DFT results

According to DFT-PBEsol, Ti8C5 (titanium carbide) (R-3m, No. 166) (+1% biaxial strain parallel to (0001)) has a V/N of 12.2 Å3/atom.
According to PET-MAD-S 1.6 (machine-learned potential), LuBa2Cu3O6 (P4/mmm) (-0.8% biaxial strain in the (001) plane) has an elastic strain energy of 1.778 meV atom⁻¹ and a half-trace of the in-plane stress tensor (compression negative) of -2.471 GPa.